Calculated properties

heavily Ga-doped Si3Ge (P-4m2) with 1.56% substitution on the Ge sublattice (1.9×10²⁰ cm⁻³), ordered alloy, periodically repeated neutral dopants, lattice constants fixed at the undoped r2SCAN values, no SOC | LAK on r²SCAN geometries (remark: the same calculation in HSE06 missed its lab check) | hole Drude effective mass 0.334 m_e | bare free-carrier plasmon energy 0.882 eV
bare GaAs(110), Si atom (bonded to 2 N and 2 C) of intact adsorbed SiMe2(NMe2)2, coverage 0.74 per nm² | HSE06 ΔSCF on r²SCAN+rVV10 geometries (remark: not checked against measurements) | Si 2p3/2 core-level shift relative to Si bonded to 2 N and 2 C in gas-phase SiMe2(NMe2)2 0.50 eV
m-HfO2, Mg_Hf-Mg_Hf pair, ground-state configuration in each charge state | DD-r²SCAN (remark: not checked against measurements) | minimum principal component of the elastic dipole tensor, charge state -2, Fermi level at the valence band maximum (positive for expansion) -8.5 eV | middle eigenvalue of the elastic dipole tensor, charge state -2, E_F at the valence band maximum (positive for lattice expansion) -0.6 eV | largest principal value of the elastic dipole tensor in charge state -2 with the Fermi level at the VBM (positive for lattice expansion) 9.3 eV
gas-phase dissociation SbCl2(OtBu)⁺ → SbCl2⁺ + OtBu | ωB97M-V//ωB97X-D3(BJ) (remark: not checked against measurements; the ion is at best metastable) | dissociation energy at 0 K 2.06 eV
gas-phase reaction Mo(cyclo[CH2CHCHCHCHCHCH])(CO)2 + Si(CH3)(OSiH3)3 → Mo(cyclo[CH2CHCHCHCHCHCH])(Si(OSiH3)3)(CH3)(CO)2, second reactant: a molecular model of a methyl; surface modeled: a low-k organosilicate | PBE0-D3(BJ)//ωB97X-D3(BJ) (remark: not checked against measurements; the path may end in a higher isomer of the product) | enthalpy of reaction at 298 K -24.7 kJ/mol
N2H4* → NH2NH* + H* on Cp-precovered Ir(111) (1.9 Cp/nm²), 1.61 nm² surface supercell | RPBE//rev-vdW-DF2 (remark: the layer has a lower arrangement that the search missed; any barrier to entering the layer is left out) | apparent activation energy relative to the gas-phase reactant 0.54 eV
initially bare Rh(111), after adsorbing 8.0 O per nm², removal of one surface atom as RhO2(g), 0.75 nm² cell | RPBE//r²SCAN+rVV10 (remark: not checked against measurements; an upper bound; r2SCAN+rVV10's magnetism here may be an artefact) | E_removal (easiest site found, any ligands from the surface) 3.98 eV
α-cristobalite SiO2(101) with 4.9 single silanols per nm², etch step (*NH)(*O)2SiF + H2O(g) → (*O)2SiF(OH)···*NH2 (H2O adding across the Si-N back bond; NH in place of one of the site's O neighbours), 1.63 nm² cell | rev-vdW-DF2//r²SCAN+rVV10 (remark: not checked against measurements) | E_ads of the reactant prior to reaction (more negative = stronger binding) -0.63 eV | energy of the product relative to the separated reactants -0.11 eV
reaction Zr(cyclo[C(CH3)CHCCHCH])(MeCp)* → Zr(MeCp)* + cyclo[C(CH3)CHCCHCH]* on Al-terminated D023-ZrAl3(110) | harmonic transition-state theory on rev-vdW-DF2 (remark: this method missed its lab check on barriers; the saddle has no imaginary mode on a rigid slab; the barrier may be too low, as DFT didn't follow the whole path; DFT didn't follow the whole path) | log10 of the reverse reaction rate per site in s⁻¹ at unit coverages and 300 °C 4.6
fluorine ingress at the Ni/Si-terminated (010) face of NiSi, a, b, c labelled so that b < a < c, most weakly bound adatom of the F layer at 5.2 atoms per square nanometre (3 per cell), all other adatoms left adsorbed, from the lowest-energy site no deeper than 2.15 Å to the lowest-energy site between 2.15 and 4.3 Å deep | r²SCAN+rVV10 on rescaled rev-vdW-DF2 geometries (remark: not checked against measurements; a host atom moved far off its site; metastable, as a structure with a displaced host atom lies lower; a whole plane shifted sideways, so it may depend on the slab's size) | overall classical barrier height (ZPE excluded) 1.29 eV
rutile TiO2 in P4_2/mnm, tetragonal, H_i-Ga_Ti pair, charge -1, spin 1/2, about C1 symmetry, nucleus: O with 3 Ti at 1.87 to 2.04 Å, 2.04 Å from the atom with the most spin | PBEsol on HSE06 geometries (remark: the sign means little, as η is near 1) | oxygen-17 quadrupole coupling constant (QCC) 0.95 MHz
triclinic ordered GeSe0.75S0.25 in P-1, triclinic, Ru_Ge defect, ordered alloy, Wyckoff position 2i with 1 S and 2 Se neighbors at an average distance of 2.53 Å | DD-RSH-CAM | distance between Ru and its nearest neighbor S in the 0 charge state 2.42 Å | distance of the Ru atom from the lattice site, charge 0 0.93 Å | distance between Ru and its nearest neighbor S in the -1 charge state 2.44 Å | distance of the Ru atom from the lattice site, charge -1 0.92 Å | distance between Ru and its nearest neighbor Ge in the -2 charge state 2.41 Å | distance of the Ru atom from the lattice site, charge -2 0.90 Å